RuAl(110) (clean surface), Cl atom (in Cl2Sn; bonded to Sn, and to Ru of the surface) of reacted SnCl4 (split into Cl2Sn (on Ru) and 2 × Cl (on Al and Ru)), areal coverage of 1.00 per square nanometer
functional: r2SCAN ΔSCF on r2SCAN+rVV10 geometries
remark: not checked against measurements; other products may be lower
core-level Cl 2p3/2 binding-energy shift (relative to Cl bonded to Sn in gaseous SnCl4, after adding the adsorbate-free surface's work function): -3.22 eV
initial-state part of the Cl 2p3/2 shift (relative to Cl bonded to Sn in gaseous SnCl4, after adding the adsorbate-free surface's work function): -0.50 eV
final-state (screening) part of the Cl 2p3/2 shift (relative to Cl bonded to Sn in gaseous SnCl4, after adding the adsorbate-free surface's work function): -2.72 eV

reaction Mo(NH2)(Cp)* + H* → Mo(NH2)* + CpH* on Mo/N-terminated β-Mo2N(001)
functional: harmonic transition-state theory on RPBE//rev-vdW-DF2
remark: only an estimate, as no saddle converged
log10 of the forward rate constant in s⁻¹ (200 °C, per site at unit coverages): -14.5
log10 of the forward rate constant in s⁻¹ (300 °C, per site at unit coverages): -9.8
log10 of the forward rate constant in s⁻¹ (400 °C, per site at unit coverages): -6.4
log10 of the backward rate constant in s⁻¹ (300 °C, per site at unit coverages): 1.3

Be–Rh pair (neutral atoms, isolated), most stable electronic state found
functional: scalar-relativistic r2SCAN
highest occupied orbital energy (1.5 Å apart): -5.34 eV
highest occupied orbital energy (1.6 Å apart): -5.18 eV

Li–V pair (neutral atoms, isolated), state: lowest found, energy reference: free atoms
functional: scalar-relativistic CCSD(T)
remark: not checked against measurements
interaction energy (0.7 Å apart): 69.49 eV
interaction energy (0.8 Å apart): 43.61 eV
interaction energy (0.9 Å apart): 27.24 eV
interaction energy (1 Å apart): 17.19 eV
interaction energy (1.1 Å apart): 11.19 eV
interaction energy (1.2 Å apart): 7.659 eV

polar orthorhombic hafnia [Pca21, #29], carbon–carbon complex (C_O–C_O), ground-state structure at each charge state q
functional: r²SCAN
remark: not checked against measurements
relaxation volume (charge 0): 6.7 Å³
slope of the formation energy with tensile biaxial strain in the (001) plane (charge 0): -354 meV/%
slope of the formation energy with tensile strain under uniaxial stress along [100] (charge 0): -138 meV/%

InGaZnO4 [P2/m], N on O's site next to Sn on Ga's site, Ga and Zn ordered in rows, charge +1, spin 1/2, on the O site with 2 Ga and 2 Zn at a mean 2.03 Å, about C1 symmetry, nucleus: In with 6 O at 2.13 to 2.25 Å, 3.31 Å from the atom with the most spin
functional: PBEsol on HSE06 geometries
remark: the isotropic part lacks core polarization
isotropic ¹¹⁵In hyperfine coupling a: -16.7 MHz
axial ¹¹⁵In hyperfine coupling b (A∥ = a + 2b): -0.11 MHz

amorphous Al2O3 with 7.2 OH per nm², surface Al atom (bonded to 5 O, and to N of the adsorbate; 1.9 Å below the adsorbate-free surface's top heavy atom) beside intact adsorbed HNMe2, coverage 0.90 per nm²
functional: r2SCAN ΔSCF on r2SCAN+rVV10 geometries
remark: one small patch, and a learned potential made the glass; the surface is metastable, as it has a lower form; its calibration, in a metal, may not carry over
core-level Al 2p3/2 binding energy (from the vacuum level of the adsorbate-free surface, calibrated to one measured line): 79.74 eV

gas-phase DI channel e⁻ + BF2(OH2) → 2e⁻ + BF(OH2)⁺ + F
functional: B2GP-PLYP-D3(BJ)//ωB97X-D3(BJ)
remark: not checked against measurements
thermochemical threshold energy at 0 K: 12.93 eV

gas-phase reaction V(nPr)Cl3 → VCl3 + nPr
functional: a collision-limit estimate on PBE0-D3(BJ)
remark: not checked against measurements
log10 of an upper bound on the high-pressure rate constant in s⁻¹ (200 °C): 1.8
log10 of an upper bound on the high-pressure rate constant in s⁻¹ (300 °C): 4.9
log10 of an upper bound on the high-pressure rate constant in s⁻¹ (400 °C): 7.0

tetragonal intermetallic Sr5Sn3 [I4/mcm, #140], r2SCAN-relaxed structure
functional: LAK + Boltzmann transport with a constant relaxation time
remark: the same calculation in r2SCAN missed its lab check on Hall coefficients for a constant mean free path; the structure isn't fully relaxed; its Fermi surface is small, so slight doping could change this greatly; a component's sign depends on the scattering that is assumed
ordinary weak-field Hall coefficient at 295 K (negative if electron-like) (field along a): -646 ×10⁻¹⁰ m³/C
ordinary weak-field Hall coefficient at 295 K (negative if electron-like) (field along c): -457 ×10⁻¹⁰ m³/C
ordinary weak-field Hall coefficient at 295 K (negative if electron-like) (averaged over directions): -583 ×10⁻¹⁰ m³/C

CH3C(CH2)CH3 adsorbed on Si-terminated hexagonal MoSi2(10-11)
functional: r2SCAN+rVV10//rev-vdW-DF2
remark: the same calculation in rev-vdW-DF2 missed its lab check on binding energies
harmonic free energy of adsorption at 10 Pa (200 °C): -0.15 eV
harmonic free energy of adsorption at 10 Pa (300 °C): 0.13 eV
harmonic free energy of adsorption at 10 Pa (400 °C): 0.40 eV

Al_Hf–V_O complex at the 180° (010) domain wall in orthorhombic Pca2_1 Hf0.5Zr0.5O2, tetragonal motif retained, polar layers lined up, [001] layered cation order, net defect charge +1 e, frac. coords (0, 0, 0) and (-0.25, -0.25, -0.25) in the nonpolar parent, O site (CN 3), 53 Å² of DW per defect, DW migration via O displacement within its own cation tetrahedron
functional: r2SCAN on r2SCAN+rVV10 geometries
remark: not checked against measurements
barrier for the same area of wall without the defect: 0.158 eV